DFT results

r2SCAN+rVV10 predicts that Mo on the Cu site (MoCu) in orthorhombic copper metasilicate [Pmma] (substituted fraction x = 1/6) (remark: not the ground state) has a substitution energy of 0.85 eV.
LDA gives tetragonal K2PtI4 [P4/mmm] (remark: doubtful: it includes the strain energy of another functional's geometry) a formation energy of -1.16 eV per atom.